Computed values

[r²SCAN] monoclinic InGaZnO4 (space group #10), Li_Zn, Ga and Zn ordered in rows, charge -1, atom: Zn with 5 O at 1.96 to 2.25 Å, 3.2 Å from the defect: ground-state partial charge on zinc from Bader analysis = 1.34 e, shift in the QTAIM atomic charge of Zn from its value in the defect-free crystal = 0.01 e
[r²SCAN on r²SCAN+rVV10 geometries] hydroxyl-terminated wurtzite ZnO(0001) with bridging OH at a surface density of 5.6 nm⁻², surface Zn atom (bonded to 3 O, and to O of the adsorbate; 1.4 Å below the adsorbate-free surface's top heavy atom; one of 3 alike) beside the adsorbed product of the step OH* + MeSO3H → O3SMe* + H2O, at a coverage of 0.92/nm² (remark: the slab has an unscreened polarization field; the product may have lower forms): Bader effective charge of zinc in the ground state = 1.29 e, atoms-in-molecules (AIM) charge on Zn with the core vacancy present and its charge counted = 1.88 e, full span of initial-state Zn 2p3/2 XPS shifts within the set of like atoms (highest − lowest) = 0.15 eV